Simulation summary

compound & space group & case & method & result \\
\hline
Y4TiN5 & I4/mmm, tetragonal & - & r²SCAN & ΔE_f -1.8 eV/atom \\
SrCo6O11 & P63/mmc & - & r²SCAN & bulk modulus 225 GPa \\
SrMg5Ge2 & Immm, orthorhombic & (010) face & LDA & work function 3.2 eV \\
CdGaON & Pca2_1, orthorhombic & (010) face & r²SCAN & ionisation energy 5.0 eV \\